{"formula": "SiClF2 on Si-terminated h-MoSi2(10-11)", "xc": "rev-vdW-DF2", "remark": "some starts fell apart, so it may be short-lived", "minimum adsorbate–surface Si–Mo distance [Å]": 2.56, "longest intra-adsorbate F-Si bond length [Å]": 1.64, "Si–Cl bond length in the adsorbate [Å]": 2.12}
{"formula": "adsorbed SiBr4 on bare Mo(110)", "case": "coverage 0.89 per nm², reacted: split into SiBr (on Mo) and 3 × Br (on Mo), 3 Br-Si bonds opened", "xc": "r2SCAN+rVV10", "shortest Si-Mo bond length between adsorbate and surface [Å]": 2.44, "shortest Br-Mo bond length between adsorbate and surface [Å]": 2.65}